Computed values

clean (111) surface of palladium, surface Pd atom (bonded to 9 Pd, and to C of the adsorbate; 0.1 Å above the adsorbate-free surface's top heavy atom; one of 2 alike) beside intact adsorbed Mo(CO)6, coverage 0.95 per nm² by r2SCAN ΔSCF on r2SCAN+rVV10 geometries (remark: its lab check passed, but had no case like this; at best metastable, as a reacted form is lower) -> EB(Pd 3d5/2) (EF = 0, calibrated to one experimental line) 335.90 eV, ΔBE(Pd 3d5/2) vs. the substrate peak 0.82 eV, initial-state term of ΔEB(Pd 3d5/2) relative to the substrate line 0.38 eV, final-state contribution to the Pd 3d5/2 core-level shift relative to the substrate peak 0.44 eV